Calculated properties

Task: estimate the DFT-HSE06 result for As on Ga's site near the interface of Al2O3 on cation-terminated In0.5Ga0.5As(001) (0.6 Å into the In0.5Ga0.5As from interface 1, the upper cation-terminated (001) face of In0.5Ga0.5As against Al2O3, at a site bonded to 2 As + 2 O) (remark: one site in one model; shallow levels aren't counted).
Answer: stable defect charge at EF − EV = 0, with EV that of In₀.₅Ga₀.₅As 2 e and stable charge state for the Fermi level at the In₀.₅Ga₀.₅As conduction band minimum 0.00 e